r²SCAN predicts that Ca$_{5}$N$_{2}$S$_{2}$ in No. 12 has a centre of the most intense infrared absorption band of 381 cm⁻¹, an intensity of the strongest IR band of 1574 km/mol, a total IR intensity of 6644 km/mol and a frequency of the highest polar LO mode of 498 cm⁻¹.
r²SCAN gives Nb$_{2}$BaN$_{4}$ in No. 9 a centre of the most intense infrared absorption band of 653 cm⁻¹, an intensity of the strongest IR band of 3064 km/mol, a total IR intensity of 14474 km/mol and a frequency of the highest polar LO mode of 927 cm⁻¹.
r²SCAN gives BiLa$_{2}$O$_{5}$ in No. 5 a centre of the most intense infrared absorption band of 344 cm⁻¹, an intensity of the strongest IR band of 1149 km/mol, a total IR intensity of 7224 km/mol and a frequency of the highest polar LO mode of 591 cm⁻¹.
r2SCAN+rVV10 and r2SCAN gives AlHg$_{2}$CuTe$_{4}$ in No. 31 a centre of the most intense infrared absorption band of 301 cm⁻¹, an intensity of the strongest IR band of 237 km/mol, a total IR intensity of 1308 km/mol and a frequency of the highest polar LO mode of 316 cm⁻¹.
r2SCAN+U and HSE06 predicts that CrBa$_{2}$O$_{4}$ in No. 62 has a centre of the most intense infrared absorption band of 684 cm⁻¹, an intensity of the strongest IR band of 1175 km/mol, a total IR intensity of 5337 km/mol and a frequency of the highest polar LO mode of 819 cm⁻¹.
r2SCAN+rVV10 and HSE06 predicts that C$_{4}$H$_{6}$CuN$_{8}$ in No. 14 has a centre of the most intense infrared absorption band of 2221 cm⁻¹, an intensity of the strongest IR band of 5334 km/mol, a total IR intensity of 11839 km/mol and a frequency of the highest polar LO mode of 3483 cm⁻¹.
r²SCAN gives Sn$_{3}$Ba$_{4}$O$_{10}$ in No. 64 a centre of the most intense infrared absorption band of 354 cm⁻¹, an intensity of the strongest IR band of 940 km/mol, a total IR intensity of 11143 km/mol and a frequency of the highest polar LO mode of 791 cm⁻¹.
r²SCAN predicts that BaAgAuS2 in Cmme has a centre of the most intense infrared absorption band of 109 cm⁻¹, an intensity of the strongest IR band of 329 km/mol, a total IR intensity of 1323 km/mol and a frequency of the highest polar LO mode of 346 cm⁻¹.
r²SCAN gives Cu$_{2}$YLaO$_{2}$S$_{2}$ in No. 99 a centre of the most intense infrared absorption band of 346 cm⁻¹, an intensity of the strongest IR band of 2525 km/mol, a total IR intensity of 5422 km/mol and a frequency of the highest polar LO mode of 578 cm⁻¹.
r2SCAN+rVV10 and r2SCAN predicts that NbAg$_{3}$S$_{4}$ in No. 215 has a centre of the most intense infrared absorption band of 386 cm⁻¹, an intensity of the strongest IR band of 553 km/mol, a total IR intensity of 588 km/mol and a frequency of the highest polar LO mode of 397 cm⁻¹.
r²SCAN gives Mo$_{3}$Sm$_{2}$O$_{12}$ in No. 15 a centre of the most intense infrared absorption band of 692 cm⁻¹, an intensity of the strongest IR band of 2991 km/mol, a total IR intensity of 15200 km/mol and a frequency of the highest polar LO mode of 962 cm⁻¹.
r2SCAN+rVV10 and r2SCAN predicts that Sc$_{2}$CaTe$_{4}$ in No. 10 has a centre of the most intense infrared absorption band of 174 cm⁻¹, an intensity of the strongest IR band of 827 km/mol, a total IR intensity of 3174 km/mol and a frequency of the highest polar LO mode of 265 cm⁻¹.
r²SCAN predicts that Ga$_{2}$Mg$_{3}$S$_{6}$ in No. 146 has a centre of the most intense infrared absorption band of 329 cm⁻¹, an intensity of the strongest IR band of 1002 km/mol, a total IR intensity of 4005 km/mol and a frequency of the highest polar LO mode of 441 cm⁻¹.
r2SCAN+U and HSE06 gives Na$_{2}$FeSO$_{4}$F$_{3}$ in No. 11 a centre of the most intense infrared absorption band of 981 cm⁻¹, an intensity of the strongest IR band of 1111 km/mol, a total IR intensity of 5224 km/mol and a frequency of the highest polar LO mode of 1269 cm⁻¹.
r2SCAN+rVV10 and r2SCAN predicts that Ba2MgSe3 in Pnma has a centre of the most intense infrared absorption band of 254 cm⁻¹, an intensity of the strongest IR band of 247 km/mol, a total IR intensity of 1320 km/mol and a frequency of the highest polar LO mode of 313 cm⁻¹.
r²SCAN gives WLaO$_{4}$Cl in No. 62 a centre of the most intense infrared absorption band of 712 cm⁻¹, an intensity of the strongest IR band of 1589 km/mol, a total IR intensity of 6034 km/mol and a frequency of the highest polar LO mode of 985 cm⁻¹.